DFT results

GGA-PBEsol run on (100) MgSe₂ surface in C2/m, no. 12, d_slab = 9.2 Å finished: specific surface energy = 0.27 J/m²
GGA-PBEsol run on In3Al2Sb5 in R3m, (11-20) surface, 4.5 Å film finished: specific surface energy = 0.42 J/m²
GGA-PBEsol run on (100) Mn₄UP₂ surface in P4₂/mnm, no. 136, d_slab = 10.4 Å (remark: doubtful: the cells may be in different spin or electronic states, so their differences needn't come from the stated change) finished: specific surface energy = 2.83 J/m²
mBEEF run on (110) AgPdZr surface in I4mm, no. 107, d_slab = 9.8 Å (remark: doubtful: it includes the strain energy of another functional's geometry) finished: specific surface energy = 1.34 J/m²
GGA-PBEsol run on (100) MnMgGe surface in P4/nmm, no. 129, d_slab = 3.8 Å finished: specific surface energy = 1.46 J/m²
SevenNet-0 (machine-learned potential) run on (100) Al₂GaTi₃ surface in C2/m, no. 12, d_slab = 12.6 Å finished: specific surface energy = 1.85 J/m²
GGA-PBEsol run on Rb2LiAlH6 in Fm-3m, (110) surface, 5.6 Å film finished: specific surface energy = 0.38 J/m²
r²SCAN run on (101) PdCo₂Ti₂ surface in P4/mbm, no. 127, d_slab = 7.9 Å finished: specific surface energy = 2.30 J/m²
r²SCAN+rVV10 run on (0001) FeNi₃ surface in P6₃/mmc, no. 194, d_slab = 6.0 Å finished: specific surface energy = 2.51 J/m²
GGA-PBEsol run on (001) InCuAu₃ surface in P2₁/c, no. 14, d_slab = 4.2 Å finished: specific surface energy = 0.97 J/m²
GGA-PBEsol run on (001) HfBa₂O₄ surface in I4/mmm, no. 139, d_slab = 20.0 Å finished: specific surface energy = 0.58 J/m²
r²SCAN+D4+SOC run on (010) BaSI surface in C2/m, no. 12, d_slab = 6.4 Å (remark: doubtful: it includes the strain energy of another functional's geometry) finished: specific surface energy = 0.30 J/m²
optB88-vdW run on (010) AlGaPtSc surface in Cmc2₁, no. 36, d_slab = 9.7 Å (remark: doubtful: it includes the strain energy of another functional's geometry) finished: specific surface energy = 1.55 J/m²
r²SCAN run on (112̄0) ordered Cd₀.₈Hg₀.₂S₀.₄Se₀.₆ surface in R3m, no. 160, d_slab = 6.4 Å finished: specific surface energy = 0.38 J/m²
r²SCAN+D3(BJ)-ATM+SOC run on (010) Sc₆Ge₂PTe₃ surface in C2/m, no. 12, d_slab = 17.7 Å finished: specific surface energy = 1.42 J/m²
PET-OMAD-S (machine-learned potential) run on (101̄0) Ag₂LaMg surface in P6₃/mmc, no. 194, d_slab = 8.3 Å finished: specific surface energy = 1.02 J/m²